Computed values

compound & case & functional & remark & work function of the bare surface [eV] \\
\hline
bare Ir(111) & ordered monolayer of the phosphonic acid C11H23O3P (R-PO(OH)2 → RPO3H* + ½ H2, R = undec-10-enyl), 5.24 molecules per nm², 1 per cell & rev-vdW-DF2 & not checked against measurements & 5.79 \\
bare Al(111) & ordered monolayer of the alcohol C18H38O (R-OH → RO* + ½ H2, R = octadecyl), 4.15 molecules per nm², 2 per cell & r²SCAN+rVV10 on rev-vdW-DF2 geometries & not checked against measurements & 4.15 \\